Simulation summary

According to HSE, electron carriers in tetragonal Tb2Ba3O5Cl2 (I4/mmm) has a Seebeck coefficient (1e+18 cm⁻³ doping, 300 K) of -448 uV/K, a Seebeck coefficient (1e+19 cm⁻³ doping, 300 K) of -254 uV/K, a Seebeck coefficient (1e+20 cm⁻³ doping, 300 K) of -94 uV/K and a Seebeck coefficient (1e+21 cm⁻³ doping, 300 K) of -26 uV/K.
At the HSE06 with spin–orbit coupling level, electrons in Ge2TeSe (Pmc21) shows a Seebeck coefficient (1e+18 cm⁻³ doping, 300 K) of -428 uV/K, a Seebeck coefficient (1e+20 cm⁻³ doping, 300 K) of -80 uV/K and a Seebeck coefficient (1e+21 cm⁻³ doping, 300 K) of -34 uV/K.
According to HSE06 with spin–orbit coupling, hole transport in monoclinic Cu3TlSe2 (C2/m) has a Seebeck coefficient (1e+18 cm⁻³ doping, 300 K) of 517 uV/K, a Seebeck coefficient (1e+19 cm⁻³ doping, 300 K) of 322 uV/K, a Seebeck coefficient (1e+20 cm⁻³ doping, 300 K) of 143 uV/K and a Seebeck coefficient (1e+21 cm⁻³ doping, 300 K) of 28 uV/K.
According to r2SCAN with spin–orbit coupling, electron carriers in monoclinic MgBaP2O7 (P21/c) has a Seebeck coefficient (1e+18 cm⁻³ doping, 300 K) of -409 uV/K, a Seebeck coefficient (1e+19 cm⁻³ doping, 300 K) of -218 uV/K and a Seebeck coefficient (1e+20 cm⁻³ doping, 300 K) of -72 uV/K.
At the r2SCAN with spin–orbit coupling level, electron carriers in rhombohedral AlLiK2H6 (R-3m) shows a Seebeck coefficient (1e+18 cm⁻³ doping, 300 K) of -392 uV/K, a Seebeck coefficient (1e+19 cm⁻³ doping, 300 K) of -203 uV/K and a Seebeck coefficient (1e+20 cm⁻³ doping, 300 K) of -64 uV/K.
According to r2SCAN with spin–orbit coupling, hole transport in orthorhombic VMgCuO4 (Cmcm) (remark: The undoped crystal's own electrons and holes change the coefficient by 10 μV/K or more up to 10¹⁸ per cm³ at 900 K, and the second set's often at heavier doping and lower temperature too. Those values hang on the gap, and on giving electrons and holes the same relaxation time. r2SCAN usually makes a gap too narrow. HSE06 gives these bands a gap of 2.62 eV) has a Seebeck coefficient (1e+18 cm⁻³ doping, 300 K) of 774 uV/K, a Seebeck coefficient (1e+19 cm⁻³ doping, 300 K) of 576 uV/K, a Seebeck coefficient (1e+20 cm⁻³ doping, 300 K) of 379 uV/K and a Seebeck coefficient (1e+21 cm⁻³ doping, 300 K) of 191 uV/K.
According to r2SCAN with spin–orbit coupling, hole transport in orthorhombic InZn2PN4 (Pmn21) has a Seebeck coefficient (1e+18 cm⁻³ doping, 300 K) of 598 uV/K, a Seebeck coefficient (1e+19 cm⁻³ doping, 300 K) of 400 uV/K, a Seebeck coefficient (1e+20 cm⁻³ doping, 300 K) of 212 uV/K and a Seebeck coefficient (1e+21 cm⁻³ doping, 300 K) of 62 uV/K.
At the HSE06 with spin–orbit coupling level, hole transport in rhombohedral Y2SrBa3Sb2O12 (R3) shows a Seebeck coefficient (1e+18 cm⁻³ doping, 300 K) of 752 uV/K, a Seebeck coefficient (1e+19 cm⁻³ doping, 300 K) of 554 uV/K, a Seebeck coefficient (1e+20 cm⁻³ doping, 300 K) of 355 uV/K and a Seebeck coefficient (1e+21 cm⁻³ doping, 300 K) of 154 uV/K.
According to r2SCAN with spin–orbit coupling, electron carriers in monoclinic CuSrSbOSe2 (P21/m) (remark: The undoped crystal's own electrons and holes change the coefficient by 10 μV/K or more up to 10¹⁸ per cm³ at 900 K, and the second set's often at heavier doping and lower temperature too. Those values hang on the gap, and on giving electrons and holes the same relaxation time. r2SCAN usually makes a gap too narrow. HSE06 gives these bands a gap of 1.78 eV) has a Seebeck coefficient (1e+18 cm⁻³ doping, 300 K) of -513 uV/K, a Seebeck coefficient (1e+19 cm⁻³ doping, 300 K) of -316 uV/K, a Seebeck coefficient (1e+20 cm⁻³ doping, 300 K) of -130 uV/K and a Seebeck coefficient (1e+21 cm⁻³ doping, 300 K) of -20 uV/K.
At the HSE06 with spin–orbit coupling level, hole transport in monoclinic V2O5 (P21/c) (remark: The holes are so heavy that they may hop rather than move in bands, which the calculation assumes) shows a Seebeck coefficient (1e+18 cm⁻³ doping, 300 K) of 774 uV/K, a Seebeck coefficient (1e+19 cm⁻³ doping, 300 K) of 576 uV/K, a Seebeck coefficient (1e+20 cm⁻³ doping, 300 K) of 378 uV/K and a Seebeck coefficient (1e+21 cm⁻³ doping, 300 K) of 187 uV/K.
At the r2SCAN with spin–orbit coupling level, electron carriers in rhombohedral Ca3Si9B36C (R3m) shows a Seebeck coefficient (1e+18 cm⁻³ doping, 300 K) of -484 uV/K, a Seebeck coefficient (1e+19 cm⁻³ doping, 300 K) of -287 uV/K, a Seebeck coefficient (1e+20 cm⁻³ doping, 300 K) of -108 uV/K and a Seebeck coefficient (1e+21 cm⁻³ doping, 300 K) of -26 uV/K.
According to HSE06 with spin–orbit coupling, electrons in Sr2YTaO6 (I4/m) has a Seebeck coefficient (1e+18 cm⁻³ doping, 300 K) of -545 uV/K, a Seebeck coefficient (1e+19 cm⁻³ doping, 300 K) of -352 uV/K, a Seebeck coefficient (1e+20 cm⁻³ doping, 300 K) of -191 uV/K and a Seebeck coefficient (1e+21 cm⁻³ doping, 300 K) of -73 uV/K.